[r2SCAN with independent particles and HSE06's gap] Sr2CdP2 (Cmc21): polarization anisotropy of the absorption onset = 0.36 eV, electronic contribution to the relative permittivity at the independent-particle level = 8.01
[r2SCAN with independent particles and HSE06's gap] silver indium selenide (AgIn5Se8) (P-42m, tetragonal): polarization anisotropy of the absorption onset = 0.30 eV, electronic contribution to the relative permittivity at the independent-particle level = 7.08, photovoltaic efficiency limit for an absorber thickness of 500 nm = 27.7 %, absorption coefficient at 589 nm = 4.82 per μm
[r2SCAN+U with independent particles and HSE06's gap] praseodymium copper iron oxide (Pr2CuFeO6) (P2_1/c, monoclinic), gap: HSE06, wavelength: 589, thickness: 30: polarization anisotropy of the absorption onset = 0.01 eV, absorption coefficient at 589 nm = 64.32 per μm, photovoltaic efficiency limit for an absorber thickness of 30 nm = 15.4 %, electronic contribution to the relative permittivity at the independent-particle level = 8.00
[r2SCAN+U with independent particles and HSE06's gap] AgCu6VMo5O24 (P1), gap: HSE06, wavelength: 589, thickness: 30: polarization anisotropy of the absorption onset = 0.00 eV, absorption coefficient at 589 nm = 0.00 per μm, photovoltaic efficiency limit for an absorber thickness of 30 nm = 3.9 %, electronic contribution to the relative permittivity at the independent-particle level = 4.48